Calculated properties

Crystal  Space group  Functional  Volume [Å³/atom]
LuRuZn4  F-43m  r²SCAN  14.9